Computed values

PBEsol gives LuNaS2 [R-3m] (+3% uniaxial strain parallel to [1-100]) a lowest optical phonon at the zone centre (negative if imaginary) of 115.2 cm⁻¹.

PBE+D3(BJ) predicts that Hf2ZrVS8 [P-3m1] has a volume of 20.4 Å³/atom.

PBEsol predicts that Fe4HfY [F-43m] (in the ferromagnetic phase) has a formation energy of -0.19 eV/atom.

PBEsol gives Ga2InAlO6 [R3] a hole mass (harmonic mean over directions) of 1.644 m_e.

PBE predicts that CuRu2 [Fm-3m] has a density of states within about 0.2 eV of the Fermi level of 1.430 states/eV per atom and a mean Fermi velocity of 3.575 10⁵ m/s.

optB88-vdW predicts that hexagonal close-packed Al (remark: without LO-TO splitting) has a highest zone-center phonon frequency of 257 cm-1.

PBE predicts that GaTi6BSb [P-6] has a lattice constant a of 7.002 Å, a lattice constant c of 3.406 Å, a density of 5.620 g/cm³, a mean distance to the nearest neighbour of 2.546 Å, a shortest distance from Ga to its first shell of neighbours of 2.734 Å and a longest distance from Ga to its first shell of neighbours of 2.750 Å.

PBEsol gives MoTiN2 [P3m1] (-4.5% equibiaxial strain in (10-10)) a density of states within about 0.4 eV of the Fermi level of 0.420 states/eV per atom, an energy relative to the unstrained cell of 94.82 meV/atom and a mean in-plane stress, positive in tension of -35.31 GPa.

PET-OMAD-S (machine-learned potential) predicts that BaSrBi6 [P4/mmm] (-1% uniaxial strain along [100]) has a volume of 31.6 Å³/atom.

PBEsol gives Li3NaH8N4 [C2] (3 GPa) a mean electron effective mass of 0.52 m_e.

PBEsol predicts that FeB [Pnma] (-1% biaxial strain in the (010) plane) has a calculated band gap of 0.00 eV. In the lab, unstrained FeB (Pnma) shows a band gap of 0 eV (a metal, no gap).

RPBE predicts that Mg3ZnO4 [Pm-3m] has a volume of 10.1 Å³/atom.

LDA gives Sn3S4Se2 [Cm] (-1.5% equibiaxial strain in (001)) a hole mass (harmonic mean over directions) of 0.727 m_e.

PBE gives Pt2GeSi [Pmn21] (+1.5% biaxial strain in the (010) plane) a density of states within about 0.2 eV of the Fermi level of 0.261 states/eV per atom, an energy relative to the unstrained cell of 4.065 meV/atom and a mean in-plane stress, positive in tension of 2.904 GPa.

GFN1-xTB (tight binding) gives a 2D form of B2PN (+1.5% in-plane biaxial strain) (remark: without LO-TO splitting) a highest zone-center phonon frequency of 1101 cm-1.

PBE gives Al4NiPtIr2 [Pm] a volume of 14.0 Å³/atom.

HSE06@PBE gives ordered Hf0.5Zr0.5Se2 [Pc] a calculated smallest direct gap of 1.922 eV.

PBE predicts that Ga2Ge2O7 [Fd-3m] (lattice parameters set to In2Ge2O7 values) has a mean distance to the nearest neighbour of 1.989 Å and a mean distance from the Ga site to its 2 nearest neighbours of 2.139 Å.

LAK predicts that Mn2ScLaO6 [P-3m1] has a largest spin moment on one atom of 3.754 μB.

optB88-vdW predicts that AlB2P3 [P-3m1] has a density of states within about 0.4 eV of the Fermi level of 0.245 states/eV per atom.

PBE+SOC gives VNbTi2Si4 [Pmmm] (+3% equibiaxial strain in (001)) a calculated band gap of 0.00 eV.

GW (G₀W₀@PBE) gives beta-GaSe [P6_3/mmc] (+2.4% equibiaxial strain in (0001)) a calculated band gap of 1.11 eV. Measurements on unstrained GaSe (hexagonal, P63/mmc) find a band gap of 2.09 eV.

PBE gives a 2D form of ordered W0.5Mo0.5O3 (-2% in-plane biaxial strain) (remark: doubtful: the gap is so narrow that the bands may be crossed or inverted) a calculated band gap of 0.04 eV.

PBE predicts that Ba2HfReO6 [P4/mmm] (+2.25% shear strain between [110] and [001]) has a density of states within about 0.2 eV of the Fermi level of 0.269 states/eV per atom, an energy relative to the unstrained cell of 1.707 meV/atom and a shear stress of 1.812 GPa.

HSE06@PBE gives Hf2BiKS6 [P4/mmm] a calculated smallest direct gap of 1.242 eV.

PBE+U predicts that GeSiO4 [F-43m] has a shear modulus (Hill average) of 39.78 GPa, a Young's modulus (Hill average) of 108.0 GPa, an elastic constant C11 of 154.0 GPa, an elastic constant C12 of 112.0 GPa and an elastic constant C44 of 61.01 GPa.

r2SCAN gives W7HfN8 [Cmmm] a density of states within about 0.4 eV of the Fermi level of 0.470 states/eV per atom.

PBEsol predicts that Nb3Ta2ZrN6 [Cm] (+0.75% uniaxial strain parallel to [001]) has a longest distance from Nb to its first shell of neighbours of 2.234 Å and a mean transverse strain of -0.185 %.

MACE-MPA-0 (machine-learned potential) predicts that HgCdSSe [R3m] (-1% uniaxial strain parallel to [0001]) has a lowest optical phonon at the zone centre (negative if imaginary) of 25.59 cm⁻¹.

PBE predicts that CuNi [P-6m2] (remark: doubtful) has a density of states within about 0.2 eV of the Fermi level of 0.886 states/eV per atom.

r2SCAN predicts that ordered In0.5Al0.5N [P3m1] (remark: doubtful: it includes the strain energy of another functional's geometry) has an energy relative to the Pmn21 structure of 53.15 meV/atom.

LDA predicts that SnCSi [Cm] has a density of states within about 0.2 eV of the Fermi level of 0.252 states/eV per atom.